Calculated properties

At the DD-PBE0 on HSE06 geometries level, S replacing O in ordered Hf₀.₅Zr₀.₅O₂ in Pc (polar orthorhombic phase, Hf and Zr in alternate (001) planes, charge -1, spin 1/2, on the O site with 1 Hf and 2 Zr at a mean 2.11 Å, about C1 symmetry, nucleus: Zr with 7 O at 2.01 to 2.34 Å, 3.83 Å from the atom with the most spin) (remark: not checked against measurements) shows a ⁹¹Zr quadrupole coupling constant CQ of 31.6 MHz.

According to r2SCAN on HSE06 geometries, La on Zr's site next to Si on Zr's site in monoclinic ZrO2 in P21/c (charge 0, spin 1/2, about C1 symmetry, nucleus: Zr with 7 O at 2.08 to 2.27 Å, 2.27 Å from the atom with the most spin) (remark: a lower, rearranged state exists) has a ⁹¹Zr quadrupole coupling constant CQ of -34.4 MHz and a N↑ − N↓ in the atom's Voronoi cell of -0.013 electrons.

At the HSE06 level, a vacancy–vacancy defect pair (V_O–V_O) in zircon-type O₄SiZr (charge +1, spin 1/2, about C2v symmetry, nucleus: Zr with 6 O at 2.11 to 2.23 Å, 2.95 Å from the atom with the most spin) (remark: not checked against measurements) shows a ⁹¹Zr quadrupole coupling constant CQ of -39.9 MHz and an EFG asymmetry (Vxx − Vyy)/Vzz of 0.82.